Simulation summary

Ta3Nb2Au [Cmmm]
functional: SevenNet-l3i5 (machine-learned potential)
isotropic shear modulus μ (Hill approximation): 24.08 GPa
E_Hill: 69.27 GPa
max. Γ phonon freq. (computed cell): 168.0 cm⁻¹
mixing energy relative to Nb5Au and Ta5Au in the Cmmm structure: -0.833 meV/atom
VRH Poisson's ratio: 0.439
polycrystalline longitudinal sound velocity: 3.960 km s⁻¹

(11-20) V4ZnGeC2 surface [P-6m2], t_film = 5.9 Å
functional: r2SCAN
surface formation energy: 2.59 J/m^2

BeGeN2, (110) film, ca. 7 Å thick, in the ordered crystal's own setting
functional: rVV10
calculated energy gap: 1.71 eV

K4H3F [I4/mmm], (100) surface, 13.7 Å film
functional: PBEsol
conduction band minimum below the vacuum level: 0.70 eV

BaCaCdAs2 [Cmc21], K substitutional on Ba, substituted fraction x = 1/6
functional: r2SCAN
substitution energy E_sub: 2.08 eV

(001) LaCuGe2 surface [Cmcm], t_film = 8.4 Å
functional: PBEsol
calculated energy gap: 0.00 eV

Rb5AuO2Po [P4/mmm], neutral vacant Rb site (10-fold site), vs. pure elements, 36 atoms/cell
functional: vdW-DF-cx
remark: doubtful: it includes the strain energy of another functional's geometry
ΔEf: 2.43 eV

InSiTe3 [P-31m], Sn substitutional on In, substituted fraction x = 1/6
functional: r2SCAN+D3(BJ)
a-axis length: 7.085 Å
c-axis lattice parameter: 7.203 Å
average distance from the impurity site to the 6 nearest atoms: 3.070 Å
per-atom volume change ΔV/V0: 0.203 %

RuNi7 [Fm-3m], Co substitutional on Ru, substituted fraction x = 1/4
functional: r2SCAN+rVV10
substitution energy E_sub: -0.52 eV

(100) Ti3Au4Al surface [I4/mmm], t_film = 8.8 Å
functional: PBEsol
calculated energy gap: 0.00 eV

NaY2AgSe4 [P2/m], neutral Ag on the Se site (next to 1 Ag, 2 Na and 3 Y), supercell size: 32 atoms
functional: r2SCAN
remark: doubtful: the moment doesn't fit the electron count, so bands are partly filled on this k-mesh
total magnetic moment per cell: 0.619 μB
maximum spin magnetic moment on a single atom: 0.076 μB

CuAl5 [Pmmm], (110) surface, 11.2 Å film
functional: r2SCAN
workfunction: 4.20 eV